Computed values

According to r2SCAN meta-GGA, a dilute Si solute in Co₃GaAl₃ (R3̄m) (remark: it replaces Ga) has a heat of solution ΔH_sol at the solubility limit of -0.16 eV and a volume difference relative to the pure host of -2.8 Å³ per solute atom.

According to r2SCAN+rVV10, titanium ditelluride (P6₃mc) has a minimum titanium–tellurium bond distance d_min of 2.76 Å.